DFT results

Formula, Symmetry, System, Theory, Remark, Result
MgRhZn, I4mm, -, HISS, -, calculated electronic band gap 0.00 eV
Li2LuO6Br, R-3, at 8 GPa, vdW-DF2, -, average volume per atom 11.0 Å³ per atom
Zr3CN2, #164, -, rSCAN, -, calculated electronic band gap 0.00 eV
SrCu2O2, #141, uniaxially strained by -2% along [001], rigid-ion Morse (force field), doubtful: it relaxed to a cell whose proportions differ from the given one's by over 8%, "E_strain 2.923 meV atom⁻¹; uniaxial stress (+ tensile, − compressive) -3.455 GPa"
V4C2SSe, #187, -, DFT (PBEsol), -, softest optical mode frequency at q = 0 (negative if unstable) 116.5 cm⁻¹; ρ_ph(300 K) in the ab plane 35.54 μΩ-cm; c-axis ρ_e-ph at 300 K 48.48 μΩ-cm; electron-phonon coupling strength λ 0.544; mean free path of electrons at 300 K 3.318 nm
ZrNi4Ga, #216, -, r2SCAN+rVV10, -, average volume per atom 12.6 Å³ per atom
KNa3Cu2As2, #6, -, r2SCAN meta-GGA, -, m_e* 0.25 m0
GaNbO4, F-43m, -, WC, -, formation enthalpy -2.25 eV/atom
β-krypton difluoride, #136, 0.5 GPa, r2SCAN+rVV10, without LO-TO splitting, highest optical phonon frequency at Γ 525 cm⁻¹
Al2Ga2N2PAs, #42, -, WC, -, average volume per atom 15.8 Å³ per atom
Ti2Ag3, C2/m, -, EAM (force field), -, B_0 111 GPa
LaAu5, F-43m, -, HSE12s, -, N(E) within ~0.2 eV of E_F 0.457 states/eV per atom